We ran LAK on a neutral Pd-site vacancy in Li-Pd compound LiPd₂ (space group Fd-3m) (24-atom simulation cell, Li-rich chemical potentials) (remark: doubtful: it includes the strain energy of another functional's geometry) and found that its formation energy is -0.54 eV.
When the tantalum silicide TaSi₂ (space group P3₂12) is calculated with r2SCAN+D3(BJ), the density of states within about 0.4 eV of the Fermi level is 0.282 states/eV per atom.
When Zr6ZnBiSb (space group P-6) is calculated with optB88-vdW, the computed band gap is 0.00 eV.
When substitutional P on the S site (site 1 of 3) in wurtzite-stannite Cu₂ZnGeS₄ (space group Pmn2₁) (substituted fraction x = 1/16) is calculated with PET-OMat-S (machine-learned potential), the substitution energy is 0.98 eV.